Simulation summary

1. rhombohedral HfTa$_3$C$_3$ in R3m, Ti incorporated on the Ta sublattice (TiTa) (site 3 of 3), substituted fraction x = 1/12: hybrid DFT (HSE06) DOS within ~0.4 eV of E$_F$ 0.318 states/eV per atom
2. tetragonal TaV$_2$Ga in P4/mmm: DFT-PBEsol DOS within ~0.4 eV of E$_F$ 0.828 states/eV per atom, VRH shear modulus G 88.09 GPa, isotropic Young's modulus in the Voigt–Reuss–Hill (VRH) scheme 228.2 GPa, single-crystal elastic constant C11 292.3 GPa, single-crystal elastic constant C12 151.9 GPa, single-crystal elastic constant C13 120.0 GPa
3. cubic LaYAl$_2$ in Fm$\bar{3}$m: r²SCAN+SOC DOS within ~0.4 eV of E$_F$ 0.391 states/eV per atom
4. tetragonal Mn$_4$Fe$_4$Co in I4/mmm: MS0 DOS within ~0.4 eV of E$_F$ 0.607 states/eV per atom, spin polarisation of the electronic states near the Fermi level 1.24 %, highest spin magnetic moment among all atomic sites 2.338 μB
5. Pt2AgSn4 in R-3m, Sb substituting for Sn (4-fold site), 1 in 16: r²SCAN+SOC DOS within ~0.4 eV of E$_F$ 0.344 states/eV per atom
6. TcF2Cl2 in Cmmm, neutral Tc vacancy, 30-atom cell: rev-vdW-DF2 DOS within ~0.4 eV of E$_F$ 0.771 states/eV per atom
7. tetragonal La$_4$PSe$_3$ in I4/mmm: hybrid DFT (HSE06) DOS within ~0.4 eV of E$_F$ 0.386 states/eV per atom, VRH shear modulus G 41.67 GPa, isotropic Young's modulus in the Voigt–Reuss–Hill (VRH) scheme 105.6 GPa, single-crystal elastic constant C11 186.3 GPa, single-crystal elastic constant C12 22.54 GPa, single-crystal elastic constant C13 20.65 GPa
8. monoclinic Hf$_4$Zr$_3$N$_8$ in C2/m, W incorporated on the Zr sublattice (WZr) (site 2 of 2), substituted fraction x = 1/6: DFT (r2SCAN) DOS within ~0.4 eV of E$_F$ 0.237 states/eV per atom
9. Ta4Co3Ru5Al4 in P-43m: DFT (r2SCAN) DOS within ~0.4 eV of E$_F$ 0.252 states/eV per atom, spin polarisation of the electronic states near the Fermi level 93.79 %, highest spin magnetic moment among all atomic sites 1.207 μB, formation energy referenced to the Fm$\bar{3}$m phases of TaCo$_2$Al and TaRu$_2$Al 59.78 meV per atom
10. Pt4NiAu in P4/mmm: DFT-PBEsol DOS within ~0.4 eV of E$_F$ 1.235 states/eV per atom, spin polarisation of the electronic states near the Fermi level -12.76 %, highest spin magnetic moment among all atomic sites 0.694 μB
11. Hf5TiTe6 in P-62m: DFT-PBEsol DOS within ~0.4 eV of E$_F$ 0.263 states/eV per atom, formation energy referenced to the P$\bar{6}$m2 phases of TiTe and HfTe 5.903 meV per atom
12. MgAuSb in I-4m2, under -2% of biaxial strain in the (001) plane: LDA+SOC DOS within ~0.4 eV of E$_F$ 0.175 states/eV per atom
13. tetragonal GeNb$_2$SiSb$_2$ in P$\bar{4}$m2, neutral interstitial Ge ($\mathrm{Ge_{i}}$), 24-atom supercell: r²SCAN+SOC DOS within ~0.4 eV of E$_F$ 0.377 states/eV per atom
14. trigonal Sr$_2$Cu$_3$Al$_6$ in P31m, neutral missing Cu atom (VCu), 33-atom supercell: hybrid DFT (HSE06) DOS within ~0.4 eV of E$_F$ 0.352 states/eV per atom
15. 2H-NbS2 in P63/mmc, F substituting for S, 1 in 16: hybrid DFT (HSE06) (remark: doubtful: the cells may differ in a second way, such as a distortion that only some of them made, so their differences needn't come from the stated change) DOS within ~0.4 eV of E$_F$ 0.434 states/eV per atom
16. tetragonal MgLaPd$_2$Ga in I$\bar{4}$m2, Ca incorporated on the La sublattice (CaLa), substituted fraction x = 1/5: SOGGA DOS within ~0.4 eV of E$_F$ 0.551 states/eV per atom